DFT results

CaCr<sub>2</sub>S<sub>4</sub> [Pnma] was studied in HSE, where its calculated band gap E<sub>g</sub> equals 2.11 eV.